First-principles data

the gas-phase reaction MoEtCl5 → MoCl5 + Et was studied in CCSD(T)//PBE0-D3(BJ), where its bond dissociation enthalpy, ΔH_298 equals 67.9 kJ mol⁻¹.